thermal ALD of Ni on Ni(111) from Ni(tmeda)Cl2, then O2, then H2, doses: 10 Pa for 2 s then 100 Pa for 10 s then 100 Pa for 10 s, with 5 s purges, tmeda: tetramethylethylenediamine by a mean-field microkinetic model on optB88-vdW//rev-vdW-DF2 (worse than guessing on published processes) (remark: this model missed its lab check; the model has no sink for the precursor's carbon, so any that stays limits growth; self-limited growth) => net growth per cycle (GPC) of Ni at 200 °C 3.9 atoms/nm², net growth per cycle (GPC) of Ni at 300 °C 3.9 atoms/nm², net growth per cycle (GPC) of Ni at 400 °C 3.7 atoms/nm²
thermal ALD of NiSi on Ni/Si-terminated NiSi(010) (axes b < a < c) from Ni(dmap)2, then SiH3CH3, doses: 10 Pa for 2 s then 100 Pa for 10 s, with 5 s purges, dmap: 1-dimethylamino-2-propoxide by a mean-field microkinetic model on r2SCAN+rVV10//rev-vdW-DF2 (worse than guessing on published processes) (remark: this model missed its lab check; growth from the precursor alone may be false; the precursor already loosens a ligand as it lands; the model has no sink for the precursor's carbon, so any that stays limits growth; saturation is unsure, as dense layers rebuild the surface; no growth of NiSi, with solid C favoured; that may be false, as this functional puts deposition too far uphill) => net growth per cycle (GPC) of Ni at 100 °C 0.13 atoms/nm², net growth per cycle (GPC) of Si at 100 °C 0.066 atoms/nm²